thermal ALD of Mo on Mo(110) from Mo((CH3)3CN)2(N(CH3)2)2, then CH3CH2I, then H2, doses: 10 Pa for 2 s then 100 Pa for 10 s then 100 Pa for 10 s, with 5 s purges / a mean-field microkinetic model on rev-vdW-DF2 (worse than guessing on published processes) (remark: this model missed its lab check; the model has no sink for the precursor's carbon, so any that stays limits growth; no growth of Mo, with solid MoC favoured; that may be false, as this functional puts deposition too far uphill) / net GPC (Mo, 100 °C): 0.00 atoms/nm² / net GPC (Mo, 200 °C): 0.00 atoms/nm² / net GPC (Mo, 300 °C): 0.00 atoms/nm² / net GPC (Mo, 400 °C): 0.00 atoms/nm²